Task: estimate the DFT (r2SCAN) result for orthorhombic La7Pt2Ge2 [Imm2].
Answer: EFG V_zz (Ge) 5.06 ×10²¹ V/m², asymmetry parameter η of the Ge EFG tensor 0.14, absolute value of the nuclear quadrupole coupling constant of germanium 24.0 MHz and frequency of the uppermost Ge NQR line 3.99 MHz

Q: What does DFT (r2SCAN) give for monoclinic K3AgF7 [Cm]?
A: The mean K Bader volume is 19.8 Å^3, the mean Ag Bader volume is 11.1 Å^3 and the mean F Bader volume is 15.8 Å^3.